First-principles data

## ceria (CeO2), Li_Ce center
r2SCAN with HSE06 band edges results
remark: such peaks were too low in GaN
emission maximum assuming radiative electron capture by a center of charge 0: 1.17 eV

## reaction SiH3N(CH3)2* → SiH2N(CH3)2* + H* on Si-terminated IrSi(011) (axes b < a < c) precovered with 3.8 PF3 per nm², 1.57 nm² cell
optB88-vdW//rev-vdW-DF2 results
remark: the same calculation in rev-vdW-DF2 missed its lab check on clean surfaces' barriers; the layer rearranges into a higher form than its reference, and a lower one may exist
transition-state energy relative to the adsorbed reactant: 0.41 eV